Calculated properties

According to r2SCAN with independent particles and HSE06's gap, Ba3P2F4 [C222] (gap: HSE06, wavelength: 589, thickness: 500) has a polarization anisotropy of the absorption onset of 1.46 eV, an α at λ = 589 nm of 3.77 per μm, a theoretical maximum solar cell efficiency for a film 500 nm thick of 30.7 % and an electronic contribution to the relative permittivity at the independent-particle level of 4.50.
According to r2SCAN+U with independent particles and HSE06's gap, FeBiSr2O6 [P2_1/c] (gap: HSE06, wavelength: 589, thickness: 500) has a polarization anisotropy of the absorption onset of 0.20 eV, an α at λ = 589 nm of 0.07 per μm, a theoretical maximum solar cell efficiency for a film 500 nm thick of 11.6 % and an electronic contribution to the relative permittivity at the independent-particle level of 5.26.
According to r2SCAN with independent particles and HSE06's gap, ZrIBr [P31m] (gap: HSE06, wavelength: 589, thickness: 500) has a polarization anisotropy of the absorption onset of 0.01 eV, an α at λ = 589 nm of 3.73 per μm, a theoretical maximum solar cell efficiency for a film 500 nm thick of 19.5 % and an electronic contribution to the relative permittivity at the independent-particle level of 7.32.
At the r2SCAN with independent particles and HSE06's gap level, C26H22O2N6S16 [P-1] (gap: HSE06, wavelength: 589, thickness: 500) shows a polarization anisotropy of the absorption onset of 0.52 eV, an α at λ = 589 nm of 0.14 per μm, a theoretical maximum solar cell efficiency for a film 500 nm thick of 2.9 % and an electronic contribution to the relative permittivity at the independent-particle level of 3.80.
At the r2SCAN with independent particles and G0W0's gap level, AlGaCdS4 [I-4] (gap: G0W0, wavelength: 589, thickness: 500) shows a polarization anisotropy of the absorption onset of 0.02 eV, an α at λ = 589 nm of 0.00 per μm, a theoretical maximum solar cell efficiency for a film 500 nm thick of 0.0 %, an electronic contribution to the relative permittivity at the independent-particle level of 4.72 and an Abbe coefficient of 23.0.
At the r2SCAN+rVV10 with independent particles and HSE06's gap level, TlBaF5 [P212121] (gap: HSE06, wavelength: 589, thickness: 500) shows a polarization anisotropy of the absorption onset of 0.34 eV, an α at λ = 589 nm of 0.00 per μm, a theoretical maximum solar cell efficiency for a film 500 nm thick of 0.0 %, an electronic contribution to the relative permittivity at the independent-particle level of 2.78 and an Abbe coefficient of 42.4.
According to r2SCAN with independent particles and HSE06's gap, CuAs2 [P21/c] (gap: HSE06, wavelength: 589, thickness: 500) has a polarization anisotropy of the absorption onset of 0.29 eV, an α at λ = 589 nm of 33.71 per μm, a theoretical maximum solar cell efficiency for a film 500 nm thick of 28.2 % and an electronic contribution to the relative permittivity at the independent-particle level of 16.41.
According to r2SCAN+rVV10 with independent particles and HSE06's gap, InVO4 (indium orthovanadate) [Cmcm] (gap: HSE06, wavelength: 589, thickness: 500) has a polarization anisotropy of the absorption onset of 0.13 eV, an α at λ = 589 nm of 0.00 per μm, a theoretical maximum solar cell efficiency for a film 500 nm thick of 0.0 %, an electronic contribution to the relative permittivity at the independent-particle level of 4.04 and an Abbe coefficient of 27.2.